First-principles data

gas-phase reaction Zr(tBu)(OMe)3 → ZrH(OMe)3 + Me2C=CH2
functional: ωB97M(2)//PBE0-D3(BJ)
remark: not checked against measurements
ΔH_298K for the reaction: 93.1 kJ/mol

the gas-phase reaction CH2CHC(O)CHCHCCH → CH2CHCO + CHCHCCH
functional: RPBE//PBE0-D3(BJ)
remark: not checked against measurements
ΔH_298K of reaction: 346.9 kJ/mol

the gas-phase reaction AlF → Al + F
functional: optB88-vdW//PBE0-D3(BJ)
remark: not checked against measurements
ΔH_298K of reaction: 686.1 kJ/mol

gas-phase reaction SiH2(CH3)2 → C2H6 + SiH2
functional: rev-vdW-DF2//PBE0-D3(BJ)
remark: not checked against measurements
ΔH_298K of reaction: 263.2 kJ/mol

gas-phase reaction Si(NCO)4 + HF → SiF(NCO)3 + HNCO
functional: r2SCAN-D4//PBE0-D3(BJ)
remark: not checked against measurements
ΔH_298K for the reaction: -54.7 kJ/mol

exchange reaction MoF6(g) + Si2H6(g) → MoHF5(g) + SiH3SiH2F(g)
functional: r2SCAN-D4//ωB97X-D3(BJ)
remark: not checked against measurements
298 K reaction enthalpy: 24.6 kJ/mol

gas-phase reaction Al(N(CH3)2)I2 → AlI2 + N(CH3)2
functional: ωB97M-V//PBE0-D3(BJ)
remark: not checked against measurements
ΔH_298K of reaction: 378.5 kJ/mol

abstraction NbBr5(g) + CH3(g) → NbBr4(g) + CH3Br(g)
functional: r2SCAN-D4//ωB97X-D3(BJ)
remark: the same calculation in ωB97M-V missed its lab check on transition metals' reaction enthalpies
298 K reaction enthalpy: -49.3 kJ/mol

homogeneous gas reaction in which CuI oxidatively adds SiH2Cl2 to afford CuH(SiHCl2)I
functional: r2SCAN-D4//ωB97X-D3(BJ)
remark: the same calculation in ωB97M-V missed its lab check on transition metals' reaction enthalpies; a species has a lower, rearranged form; a species is a high-lying triplet, not what would really form
298 K reaction enthalpy: 123.0 kJ/mol

homogeneous gas reaction in which Pt(CH3)2(CO) oxidatively adds SiH4 to afford PtH(SiH3)(CH3)2(CO)
functional: PW6B95-D3(BJ)//ωB97X-D3(BJ)
remark: the same calculation in ωB97M-V missed its lab check on transition metals' reaction enthalpies; the bond is only partly broken in the product
298 K reaction enthalpy: -71.7 kJ/mol

gas-phase reaction As(OEt)3 → As(OH)(OEt)2 + C2H4
functional: PBE0-D3(BJ)
remark: not checked against measurements
ΔH_298K for the reaction: 65.3 kJ/mol
ΔS(298 K, 1 bar) for the reaction: 164 J/(mol K)

the gas-phase reaction cyclo[C(CH(CH3)2)CH2CH2C(CH3)CHCH] → cyclo[C(CH3)CH2CH2C(CHCH3)CHCH] + CH3
functional: r2SCAN+rVV10//PBE0-D3(BJ)
ΔH_298K of reaction: 238.4 kJ/mol